First-principles data

crystal  space group  case  functional  remark  result  measured
MnFeCo  I4mm  (100) surface, 5.6 Å film  r2SCAN  doubtful: it includes the strain energy of another functional's geometry  surface energy γ 2.17 J/m2  -
theta-aluminum oxide  No. 12  -  PBE0@PBE  -  theoretical largest Eg near the Fermi energy 7.426 eV; theoretical E_gap (HOMO-LUMO) 7.426 eV  band gap = 7.4 eV (θ)
2H-silicon carbide(10-10) surface  No. 186  H-capped slab of thickness 8.0 Å  HSE06@PBE  -  E_vac − E_CBM 1.58 eV  -
Pt3TeSe5  Cm  neutral Se vacancy (site 4 of 5), 27-atom cell  PBE+D3(BJ)  -  average outward displacement of the defect's nearest neighbors 0.062 angstrom; maximum host-atom displacement 0.199 angstrom  -
Ga6P5As  No. 25  neutral As antisite on the P site (AsP) (site 3 of 3), 24-atom supercell  HSE06@PBE  -  theoretical largest Eg near the Fermi energy 2.091 eV; theoretical E_gap (HOMO-LUMO) 2.091 eV  -
divanadium carbide(10-10) surface  No. 164  thickness t = 7.5 Å  PBEsol  -  vacuum work function 3.32 eV  -
Sn3SSe5  -  two-dimensional crystal  PBEsol  doubtful  E_vac − E_CBM 5.20 eV  -
La2YScO6  No. 6  -  r2SCAN  -  conduction-band effective mass 0.69 m_e  -